Calculated properties

* VGe2 (vanadium germanide) (#180): r²SCAN+D3(BJ)-ATM cell volume per atom 14.2 Å³/atom
* Sr3Lu4O9 (strontium lutetium oxide) (#155): SevenNet-l3i5 (machine-learned potential) bulk modulus K 116 GPa
* Hf2GeSb (#194), neutral Ge(Hf), 32-site supercell: r2SCAN average nearest-neighbor outward relaxation at the defect site 0.010 angstrom, maximum change in position of a host atom 0.053 angstrom
* BaAuGe (P213), Sb substituting for Ge, 1 in 8: r²SCAN+SOC (remark: doubtful: it includes the strain energy of another functional's geometry) substitutional energy -0.42 eV
* TaIrCuNi3 (R3m): SevenNet-l3i5 (machine-learned potential) shear modulus (VRH average) 62.68 GPa, isotropic Young's modulus in the Voigt–Reuss–Hill (VRH) scheme 170.4 GPa, frequency of the highest optical mode at Γ in the computed cell 416.2 1/cm, energy relative to the composition-weighted average of TaIrCu4 and TaIrNi4 in their F-43m forms -6.980 meV per atom, νH 0.360, polycrystalline longitudinal elastic wave velocity vl 4.564 km/s
* PdCuAg5Au (Fmm2): EAM (force field) energy relative to the composition-weighted average of PdCuAu6 and PdCuAg6 in their I4/mmm forms 16.55 meV per atom
* VW2CN2 (#187), (11-20) surface plane, thickness t = 5.7 Å: PBEsol E_surf 3.44 J/m²
* ScSb5Se6Te3 (Cm): HISS calculated lowest direct bandgap 1.105 eV, direction-averaged hole mass mh (harmonic mean) 0.277 m₀
* La-Rh-In compound La2RhIn8 (#65), Sn(In) (site 1 of 3), 1 in every 24 substituted: r2SCAN a-axis lattice constant 6.680 angstrom, lattice parameter b 6.703 angstrom, c lattice constant 12.39 angstrom, mean dopant-site bond length (CN = 12) 3.371 angstrom, relative change in mean atomic volume 0.055 %
* Rb2Li2ZrTe4 (C2), neutral Te vacancy, 36-atom cell, from the pure elements: mBEEF (remark: doubtful: it includes the strain energy of another functional's geometry) formation enthalpy 3.87 eV
* ilmenite-type LiNbO3 (#148), Ga(Li), 1 in every 8 substituted: DD-r²SCANH calculated maximum gap around the Fermi energy 3.339 eV, calculated energy separation between the highest filled and lowest empty states 3.212 eV [measured: undoped LiNbO3 (R3c): optical gap = 3.8 eV (single crystal, approximate, absorption edge at 330 nm)]
* Pt-Ni-Cu-Al compound Pt2Ni3CuAl6 (#8), Au(Pt) (next to 8 Al, 1 Cu, 4 Ni and 1 Pt), 1 in every 6 substituted: r2SCAN substitutional energy 1.70 eV